* CuFrSb2S4 (space group C2/c): r2SCAN+rVV10 band centre from the valence band top (filled shells, S 3p) -3.02 eV
* Nb2PuRb3O8 (space group P-3m1): r2SCAN nearest neighbours (Nb–O) 1.79 Å, nearest neighbours (Pu–O) 2.35 Å, nearest neighbours (Rb–O) 2.65 Å
* CdK2PH (space group P21/m): r2SCAN computed band gap 1.67 eV
* double perovskite OsNd2LiO6: r2SCAN mean Bader charge (Li) 0.91 e, mean Bader charge (Nd) 2.22 e, mean Bader charge (Os) 2.25 e, mean Bader charge (O) -1.27 e